First-principles data

According to WC, the (0001) surface of Pt2Ni in P-3m1 (6.5 Å film) has a calculated band gap of 0.00 eV.